According to DFT (PBEsol), TiTa4NbC6 (space group P3m1) (+2.4% uniaxial strain along [0001]) has a length of lattice vector a of 3.110 Å, a length of lattice vector c of 15.66 Å, a calculated density of 11.85 g/cc, an average nearest-neighbor distance ⟨dNN⟩ of 2.215 Å, a d_min(Ta–first shell) of 2.213 Å and a largest Ta–ligand distance in the first coordination shell of 2.230 Å.
According to rev-vdW-DF2, ordered MoTe1.75S0.25 (space group Cm, No. 8) (under biaxial strain of +1.5% in the (001) plane) has a length of lattice vector a of 29.02 Å, a b-axis length of 3.538 Å, a length of lattice vector c of 6.004 Å, a calculated density of 7.221 g/cc, an average nearest-neighbor distance ⟨dNN⟩ of 2.651 Å and a d_min(S–first shell) of 2.419 Å.
At the DFT (PBEsol) level, FeCo2NiB4 (space group Amm2, No. 38) (+2.4% [001] uniaxial strain) shows a length of lattice vector a of 5.996 Å, a b-axis length of 2.803 Å, a length of lattice vector c of 7.360 Å, a calculated density of 7.401 g/cc, an average nearest-neighbor distance ⟨dNN⟩ of 1.960 Å and a d_min(Fe–first shell) of 2.089 Å.
At the DFT (r2SCAN) level, B1 zinc oxide shows a length of lattice vector a of 4.278 Å, a calculated density of 6.902 g/cc and an average nearest-neighbor distance ⟨dNN⟩ of 2.139 Å. As measured, it has a = 4.275 Å (rocksalt, powder, 298 K, quenched to 1 bar, X-ray diffraction) and a density of 6.91 g/cm³ (rock salt).
According to DFT (PBEsol), CuTaS3 (space group Amm2, No. 38) has a length of lattice vector a of 3.813 Å, a b-axis length of 7.611 Å, a length of lattice vector c of 5.959 Å, a calculated density of 6.542 g/cc and an average nearest-neighbor distance ⟨dNN⟩ of 2.334 Å.
According to DFT (PBEsol), Sr2ZrTiO6 (space group Fm-3m) (+2% uniaxial strain along [111]) has a length of lattice vector a of 8.041 Å, a calculated density of 5.245 g/cc, an average nearest-neighbor distance ⟨dNN⟩ of 2.137 Å, a d_min(Zr–first shell) of 2.069 Å, a largest Zr–ligand distance in the first coordination shell of 2.069 Å and an average Poisson strain of -0.575 %.
According to DFT (PBEsol), ordered Sn0.0625Ge0.0625Si0.875 (space group P-42m, No. 111) has a length of lattice vector a of 5.513 Å, a length of lattice vector c of 11.02 Å, a calculated density of 2.897 g/cc and an average nearest-neighbor distance ⟨dNN⟩ of 2.374 Å.
According to DFT (PBE), a sheet of MoSe2 has a length of lattice vector a of 3.321 Å, an average nearest-neighbor distance ⟨dNN⟩ of 2.543 Å and a separation of the outermost nuclei along the surface normal of 3.341 Å.
According to DFT (PBEsol), YSc3AlInN6 (space group Pmm2, No. 25) (+1.6% [100] uniaxial strain) has a length of lattice vector a of 3.245 Å, a b-axis length of 4.553 Å, a length of lattice vector c of 9.510 Å, a calculated density of 5.314 g/cc, an average nearest-neighbor distance ⟨dNN⟩ of 2.235 Å and a d_min(N–first shell) of 2.158 Å.
According to DFT (PBEsol), ordered Ta0.5Nb0.5P (space group Imm2, No. 44) (under biaxial strain of +3% in the (100) plane) has a length of lattice vector a of 3.227 Å, a b-axis length of 3.420 Å, a length of lattice vector c of 11.63 Å, a calculated density of 8.685 g/cc, an average nearest-neighbor distance ⟨dNN⟩ of 2.541 Å and a d_min(P–first shell) of 2.537 Å.
According to DFT (PBE), SnSi11 (space group Cm, No. 8) has a length of lattice vector a of 17.14 Å, a b-axis length of 3.933 Å, a length of lattice vector c of 7.874 Å, a calculated density of 2.749 g/cc, an average nearest-neighbor distance ⟨dNN⟩ of 2.380 Å and a conventional unit cell angle β of 103.3 degrees.
At the DFT (PBEsol) level, ordered In0.5Ga0.5P0.5Sb0.5 (space group Pmm2, No. 25) (under biaxial strain of -1% in the (001) plane) shows a length of lattice vector a of 4.144 Å, a b-axis length of 4.211 Å, a length of lattice vector c of 6.089 Å, a calculated density of 5.271 g/cc, an average nearest-neighbor distance ⟨dNN⟩ of 2.508 Å and a d_min(P–first shell) of 2.432 Å.